Computed values

MACE-MPA-0 (machine-learned potential) predicts that a substitutional nickel impurity at the platinum site (NiPt) (12-fold site) in CoPt2 (P-62m, hexagonal) (1 in 18) has a substitutional energy of 0.0 eV.
BLYP gives a substitutional titanium impurity at the yttrium site (TiY) (next to 3 Ca, 12 Mg and 1 Y) in CaMg8Y3 (P3m1, trigonal) (1 in 9) (remark: doubtful: it includes the strain energy of another functional's geometry) a substitutional energy of 1.4 eV.
DFT-PBEsol gives Se substituting for S in AgHS (C2/m) (1 in 16) a substitutional energy of 0.3 eV.
vdW-DF-cx predicts that a substitutional ruthenium impurity at the iron site (RuFe) in LiLa2FeO6 (R-3, rhombohedral) (1 in 4) (remark: not the ground state; doubtful: it includes the strain energy of another functional's geometry) has a substitutional energy of 1.3 eV.
DFT-PBEsol gives Li substituting for Ga (5-fold site) in LaZnGa3 (I4mm) (1 in 15) a substitutional energy of 0.5 eV.
TM gives a substitutional lead impurity at the antimony site (PbSb) in Hf6IrSb2 (P31m, trigonal) (1 in 6) (remark: doubtful: it includes the strain energy of another functional's geometry) a substitutional energy of 1.5 eV.
DFT-HSE06 gives As substituting for P in hexagonal BiPO4 (P3121) (1 in 6) (remark: doubtful: it includes the strain energy of another functional's geometry) a substitutional energy of 4.1 eV.
SOGGA gives a substitutional beryllium impurity at the magnesium site (BeMg) in Mg2Cd3STe4 (Cm, monoclinic) (1 in 6) (remark: doubtful: it includes the strain energy of another functional's geometry) a substitutional energy of 1.1 eV.